First-principles data

| Formula | Case | Functional | Remark | Quadrupole coupling C_Q of ⁷¹Ga [MHz] | Field-gradient asymmetry η |
|---|---|---|---|---|---|
| amorphous InGaZnO4 of low density (5.24 g/cm³) | Ga atom (bonded to 4 O; 2.76 Å from the defect) at interstitial H (charge -1; as H on metal; nearest metals In at 1.8 Å, In at 1.9 Å, Zn at 2.6 Å, Ga at 2.8 Å and In at 3.4 Å) | r2SCAN meta-GGA | such values missed their lab check; a learned potential made the glass; usually not the lowest form at this charge; includes a lasting rearrangement of the glass; the sign means little, as η is near 1 | 15.3 | 0.91 |